{"formula": "YGaSc3InN6", "sg": "Cm", "xc": "LAK", "remark": "doubtful: it includes the strain energy of another functional's geometry", "energy of mixing from Y2Sc3InN6 and Ga2Sc3InN6 in the Cm structure [meV/atom]": 9.032}